[the Bethe-Salpeter equation for an X-ray absorption spectrum (on r²SCAN's bands)] Zn(NO2)F3 (P63/m): BSE-calculated cross-section σ at the first peak of the nitrogen K-edge NEXAFS spectrum = 15.39 Mb
[r²SCAN with spin-orbit coupling] Cd2TeSe (P-4m2): linear-in-k spin-splitting parameter of the conduction band edge from r²SCAN = 0.02 eV Å, Rashba character of the spin texture around the conduction band minimum in r²SCAN = 0.00 %, ΔE_valley (VBM, r2SCAN) = 0.000 meV